Calculated properties

| Formula | Symmetry | System | Functional | Remark | Result |
|---|---|---|---|---|---|
| a-Al2O3 with a surface OH coverage of 7.2 per nm² | - | bis(cyclopentadienyl)dihydridomolybdenum adsorbed, surface cell area 1.11 nm² | transition-state theory on rev-vdW-DF2//r2SCAN+rVV10 | not checked against measurements; one patch of a glass that a learned potential made; the slab has a lower form | Arrhenius activation energy of molecular desorption (250 °C) 0.88 eV; log10 of the rate constant of molecular desorption in s⁻¹ (150 °C) 6.8; log10 of the rate constant of molecular desorption in s⁻¹ (250 °C) 8.9; log10 of the rate constant of molecular desorption in s⁻¹ (350 °C) 10.2; log10 of the rate constant of molecular desorption in s⁻¹ (450 °C) 11.2 |
| t-phase Hf0.5Zr0.5O2 (space group P42/nmc) with 12.5 cation% Ti | - | 0 GPa, Hf14Zr14Ti4O64 quasirandom supercell, single configuration | hybrid DFT (HSE06) | not checked against measurements; the tetragonal cell is distorted, and is tetragonal only on average | shortest edge of the pseudocubic cell 5.041 Å; middle edge of the pseudocubic cell 5.057 Å; longest edge of the pseudocubic cell 5.253 Å |
| Mo (110), bare | - | reaction [C6H5N]H* + MoCl5 → [C6H5N]MoCl4* + HCl at a full inhibitor layer of aniline (bound by aniline → C6H6N* + ½ H2; 2.6 per nm²), surface cell area 1.54 nm² | r2SCAN+rVV10 | - | Bader charge of the reacting N atom at the transition state -1.24 e; Bader charge of the reacting H atom at the transition state 0.41 e; Bader charge of the reacting Mo atom at the transition state 2.00 e; Bader charge of the reacting Cl atom at the transition state -0.53 e |
| underdense amorphous InGaZnO4 of density 5.24 g/cm³ | - | O atom (bonded to 1 In and 2 Ga at 1.82 to 2.29 Å), quenched, defect-free, sample ID 3 | HSE06 on r2SCAN geometries | such values missed their lab check; a learned potential made the glass | quadrupole coupling C_Q of ¹⁷O 4.90 MHz |
| MgO/BeO superlattice (rock salt, (111) orientation) | - | 2 cation layers alternating with 1, unstressed Pc phase | r2SCAN+rVV10 | not checked against measurements; the rock-salt cell is probably only metastable; the rock-salt cell is far from its ideal form; functionals give different space groups | share of O in the valence band edge 0.97; share of O in the conduction band edge 0.53; share of Mg in the conduction band edge 0.33; share of Be in the conduction band edge 0.14 |
| single Nb adatom on free-standing monolayer h-BN with a six-atom ring vacancy | - | adsorption site, 66-atom periodic sheet | r2SCAN+rVV10 | - | highest filled level relative to the vacuum (on the atom's side) -4.89 eV; lowest empty level relative to the vacuum (on the atom's side) -3.51 eV |
| gas-phase reaction Al(CH3CH(CH3)O)(CH3)2 + SiH(NH2)3 → AlH(CH3CH(CH3)O)(CH3) + Si(CH3)(NH2)3 | - | second reactant: a molecular model of a hydride on nitride; surface modeled: silicon nitride | CCSD(T)//ωB97X-D3(BJ) | not checked against measurements; the pair has a much lower bound form, so the molecule may stay on the site instead | reaction enthalpy at 298 K -3.3 kJ/mol |
| (Mg, V)-codoped w-AlN with Mg on 4.17% and V on 2.08% of cation sites | - | zero pressure, one Al45Mg2VN48 SQS, single-domain state | DFT (PBEsol) | not checked against measurements | piezoelectric constant e33 1.64 C/m²; piezoelectric constant e31 -0.63 C/m²; piezoelectric constant e15 -0.32 C/m²; piezoelectric constant e31,f of a clamped film -1.17 C/m² |
| alpha-quartz silicon(IV) oxide | No. 154 | carbon–germanium complex (C(Si)–Ge(Si)), charge -1, spin 1/2, about C1 symmetry, nucleus: Ge with 4 O at 1.80 to 2.00 Å, part of the defect and with the most spin | hybrid DFT (HSE06) | this charge is never the stable one; the isotropic part lacks core polarization | principal ⁷³Ge hyperfine value (smallest in size) -870 MHz; principal ⁷³Ge hyperfine value (middle in size) -874 MHz; principal ⁷³Ge hyperfine value (largest in size) -908 MHz |
| wurtzite GaN | P63mc | interstitial F, charge 0, spin 1/2, about Cs symmetry, nucleus: Ga with 4 N at 1.93 to 1.95 Å, 4.1 Å from the atom with the most spin, mean of 2 alike | DD-PBE0 on HSE06 geometries | this charge is never the stable one; the sign means little, as η is near 1 | quadrupole coupling eQVzz/h of ⁶⁹Ga -1.39 MHz |
| LaCuPb | No. 194 | r2SCAN-relaxed structure | r2SCAN + Boltzmann transport with a constant mean free path | not checked against measurements | transverse orbital magnetoresistance Δρ/ρ (averaged over three axes, with field times mean free path at 100 T nm) 3.2 %; transverse orbital magnetoresistance Δρ/ρ (averaged over three axes, with field times mean free path at 1000 T nm) 100 %; longitudinal orbital magnetoresistance Δρ/ρ (averaged over three axes, with field times mean free path at 100 T nm) 0.51 %; longitudinal orbital magnetoresistance Δρ/ρ (averaged over three axes, with field times mean free path at 1000 T nm) 9.7 % |
| Rh(Me-amd)(CO)2 adsorbed on Rh(111) | - | Me-amd: N,N'-dimethylacetamidinate | rev-vdW-DF2 | - | C-C bond length within the adsorbate 1.49 Å; Rh-O bond length within the adsorbate 2.13 Å; longest C-O bond length within the adsorbate 1.25 Å |